* orthorhombic HfTiCrSi$_2$ [No. 65]: DFT-PBEsol shear sound speed (polycrystalline) 3.384 km s⁻¹, Debye temperature from elastic constants 458.1 K
* stibnite antimony sulfide, palladium dopant on an antimony site (3-fold site), 1/16 substitution: MS1 (remark: doubtful: the moment doesn't fit the electron count, so bands are partly filled on this k-mesh) net magnetic moment of the simulation cell (spin only) 0.815 μB, max. atomic spin moment m$_s$ 0.079 μB
* orthorhombic In$_2$SnTeO$_8$ [No. 65]: DFT-PBEsol hole effective mass (harmonic mean over directions) 1.509 m0, G$_{VRH}$ 71.70 GPa, VRH Young's modulus 188.3 GPa, VRH Poisson's ratio 0.313, longitudinal wave velocity of the polycrystalline aggregate 6.269 km s⁻¹
* monoclinic BiTeSe$_4$ [No. 10], free-standing 2D crystal, 1-layer slab: DFT (LDA) near-Fermi-level density of states (DOS, window half-width ≈ 0.2 eV) 0.468 states/eV per atom